Simulation summary

crystal  system  functional  remark  ¹⁷O Fermi contact term [MHz]  electron–nuclear dipolar coupling constant T for ¹⁷O (A∥ = A_iso + 2T) [MHz]  ¹⁷O nuclear quadrupole coupling e²Qq/h [MHz]  spin density integrated over the atom's Voronoi cell [electrons]
tetragonal strontium titanate  Hg(Ti), charge -1, spin 1/2, about C1 symmetry, nucleus: O with 1 Ti at 1.76 Å, 1 Hg at 2.26 Å and 3 Sr at 2.48 to 2.88 Å, 2.26 Å from the atom with the most spin  DD-PBE0 on HSE06 geometries  this charge is never the stable one; some of the distortion may be the host's own  8.19  0.38  0.99  -0.006